Computed values

## Hg2Zn2Cd2S5Te [P1]
LDA results
remark: doubtful: it includes the strain energy of another functional's geometry
ΔH_mix relative to Cd2Zn4S5Te (P3) and Cd2Hg4S5Te (P3): 3.525 meV per atom

## Al5Co2Hf [I4/mmm], (100) surface, 7.9-Å-thick slab
GGA-PBEsol results
electronic density of states near the Fermi level (within about 0.2 eV): 0.733 states/eV per atom

## K2SnBr4 [C2/m], (100) surface, 12.4 Å film
N12 results
electron affinity (EA): 3.28 eV

## MgPbSe2 [R3m], (11-20) surface, 10.0 Å film
HSE results
average nearest-neighbor distance: 2.663 Å
slab thickness between the outermost nuclei: 9.900 Å
closest atom–atom distance: 2.533 Å

## half-Heusler RhThSb, neutral Rh vacancy (V_{Rh}), 24-atom simulation cell
HSE results
computed largest Eg near the Fermi energy: 0.765 eV
computed highest occupied to lowest unoccupied eigenvalue gap: 0.000 eV

## CdAt2 [P-3m1], isolated sheet, thickness of 2 layers
TPSS results
electron affinity (EA): 3.90 eV

## Mg4SnSb [P4/mmm], (101) surface, 15.7 Å film
LDA results
remark: doubtful: it includes the strain energy of another functional's geometry
surface energy: 0.52 J/m2

## ZrP [R3m], neutral Zr self-interstitial (Zr_{i}), P-rich case, periodic cell with 28 atoms
r²SCAN results
ΔEf: 7.07 eV

## Ni8Ca [I4/mmm], neutral N interstitial defect (N_{i}), 27-atom simulation cell
r²SCAN results
electronic density of states near the Fermi level (within about 0.4 eV): 1.029 states/eV per atom
near-EF spin polarization: -62.61 %
total magnetization of the cell: 13.36 μB
largest atomic spin magnetic moment: 0.721 μB

## AlHf4C2Te [P-6m2], (11-20) surface, 6.7-Å-thick slab
r²SCAN results
surface energy: 1.86 J/m2

## 2H-AlCuO2 [P6_3/mmc], Se substituting for Al (Se_{Al}), on 1 of 8 sublattice sites
r²SCAN results
total magnetization of the cell: 1 μB
largest atomic spin magnetic moment: 0.352 μB

## CuAl2-type NiTa2, Ru substituting for Ni (Ru_{Ni}), on 1 of 8 sublattice sites
HSE results
ΔE_sub: -0.15 eV

## Zn3Cd4S5Te2 [R3m]
r²SCAN results
cell parameter a: 4.119 Å
unit cell dimension c: 72.31 Å

## Li3ClI2 [Imm2], neutral I vacancy (V_{I}), 30-atom supercell, referenced to the pure elements
AM05 results
remark: doubtful: it includes the strain energy of another functional's geometry
ΔEf: 3.54 eV

## Hf4TaN4 [I4/m], (001) surface, 4.5 Å film
HSE results
remark: doubtful: it includes the strain energy of another functional's geometry
surface energy: 1.80 J/m2

## In2Ag2Se3Te [C2], P substituting for Te (P_{Te}), on 1 of 4 sublattice sites
optPBE-vdW results
ΔE_sub: 1.07 eV

## Ir3Si [I4/mcm], (101) surface, 4.4-Å-thick slab
HSE results
computed band-gap energy: 0.00 eV

## BiSb5Se4S2Te3 [P1]
HSE06+D3 results
density ρ: 6.042 g/cm3
average nearest-neighbor distance: 2.718 Å
cell parameter a: 7.084 Å
cell length b: 7.077 Å
unit cell dimension c: 10.25 Å
average distance between Bi and its 6 nearest neighbours: 3.029 Å

## Cs2MnF2Cl4 [I4/mmm]
r2SCAN+rVV10 results
largest atomic spin magnetic moment: 2.675 μB

## Rh4MnLa2Ge3 [P-4m2], neutral La vacancy (V_{La}), 30-atom supercell, referenced to the pure elements
r2SCAN+rVV10 results
remark: not the ground state; doubtful: it includes the strain energy of another functional's geometry
ΔEf: 4.54 eV

## Zr3PAs [Cmcm]
r2SCAN+D3(BJ)+SOC results
electronic density of states near the Fermi level (within about 0.4 eV): 0.555 states/eV per atom

## Al2In2P3As [Fmm2], Sn substituting for As (Sn_{As}), on 1 of 4 sublattice sites
r²SCAN results
total magnetization of the cell: 0.926 μB
largest atomic spin magnetic moment: 0.146 μB

## VMo2TiS8 [P3m1], Se substituting for S (Se_{S}) (site 2 of 8), on 1 of 24 sublattice sites
HSE06+D3(BJ) results
ΔE_sub: 0.54 eV

## Cu2YMg [Fm-3m], Pd substituting for Cu (Pd_{Cu}), doped with 12.5% palladium
GGA-PBEsol results
electronic density of states near the Fermi level (within about 0.4 eV): 0.626 states/eV per atom